PBEsol on r2SCAN+rVV10 geometries predicts that a (001)-oriented BaTiO3/BaSnO3 perovskite superlattice (2 and 2 cation planes in turn, stress-free, space group Amm2, pseudocubic axes a ≤ b) (remark: not checked against measurements) has a mean Born effective charge Z*aa of Sn of 4.45 e, an average Born dynamical charge of Sn along b of 4.45 e, an average Born effective charge of Sn along the c axis of 5.02 e, a mean Born effective charge Z*aa of O of -2.59 e, an average Born dynamical charge of O along b of -2.59 e and an average Born effective charge of O along the c axis of -2.73 e.